Q: What does HSE06 give for Bi-site P (PBi) (site 2 of 2) in Pd$_3$Bi (space group Pmma, #51) (1 out of 8)?
A: The DOS within ~0.4 eV of E$_F$ is 0.353 states/eV per atom.

Q: What does LDA give for a neutral Sr interstitial ($\mathrm{Sr_{i}}$) in Cs$_2$SrCdCl$_6$ (space group Fm-3m, #225) (supercell of 30 atoms)?
A: The total spin magnetic moment of the cell is 0.002 μ_B and the maximum site-projected spin moment is 0.002 μ_B.

Q: What does LDA give for the (010) facet of monoclinic AuKCl2 (space group No. 12) (film thickness 14.8 Å) (remark: doubtful: it includes the strain energy of another functional's geometry)?
A: The surface energy per unit area is 0.18 J/m².

Task: estimate the r2SCAN+D3(BJ)-ATM result for the (0001) facet of Pt$_2$Cu (space group P6$_3$/mmc, #194) (film 13.2 angstroms in thickness) (remark: doubtful).
Answer: DOS within ~0.2 eV of E$_F$ 0.937 states/eV per atom

Task: estimate the r2SCAN+D4 result for Ga$_2$AlN$_2$As (space group P3m1, #156).
Answer: DOS within ~0.4 eV of E$_F$ 0.104 states/eV per atom

Q: What does PBEsol give for Ca$_2$Mn$_2$P$_2$N (space group C2/m, #12)?
A: The lattice parameter a is 10.49 angstrom, the lattice parameter b is 3.680 angstrom, the c is 6.613 angstrom, the mass density is 4.176 g cm⁻³, the mean nearest-neighbour (NN) spacing is 2.109 angstrom and the conventional unit-cell parameter β is 124.1 deg.

Task: estimate the HISS result for the (11-20) facet of ordered Ba$_{0.8}$Ca$_{0.2}$Te (space group R-3m, #166) (film 9.6 angstroms in thickness).
Answer: CBM depth below vacuum 2.23 eV

Task: estimate the PBEsol result for the (100) facet of Sc$_2$RuZn$_4$ (space group P4/nmm, #129) (film 10.0 angstroms in thickness).
Answer: DOS within ~0.2 eV of E$_F$ 0.404 states/eV per atom